Calculations on ScNi (Pm-3m) with DFT (r2SCAN) yield a volumetric mass density of 5.53 g cm⁻³, an energy above the convex hull of competing phases of -54 meV/atom, an atomisation energy per atom of 4.81 eV atom⁻¹ and a total density of states (TDOS) at E$_F$ of 0.65 per eV per atom. Calculations on Sr$_2$BeN$_2$ (R-3m) with DFT (r2SCAN) yield a volumetric mass density of 3.47 g cm⁻³, an energy above the convex hull of competing phases of 32 meV/atom and an atomisation energy per atom of 4.35 eV atom⁻¹. With r2SCAN+U, we obtain for CuCrF$_6$ (P-1) a volumetric mass density of 4.06 g cm⁻³. With DFT (r2SCAN), we obtain for YGaWO$_6$ (P312) a volumetric mass density of 6.65 g cm⁻³, an energy above the convex hull of competing phases of 56 meV/atom and an atomisation energy per atom of 6.26 eV atom⁻¹.